Computed values

Task: estimate the PET-OMAD-S (machine-learned potential) result for K2SrCdSb2 (P-4m2).
Answer: lowest optical phonon frequency at Γ (imaginary shown as negative) 56.56 cm⁻¹